Calculated properties

Q: What does rev-vdW-DF2 give for the reaction Rh(hfac)(CO)2* → Rh(CO)2* + hfac* on Rh(211) precovered with 4.5 Si per nm² (1.78 nm² cell, hfac: hexafluoroacetylacetonate) (remark: DFT didn't follow the whole path)?
A: The stretched Rh-O bond length in the TS geometry (bond breaking) is 3.15 Å, the imaginary frequency of the transition state (magnitude, rigid slab) is 79 1/cm, the total net Bader charge of the adsorbed species in the TS geometry is -2.89 e and the ZPE correction to Ea,fwd is -0.04 eV.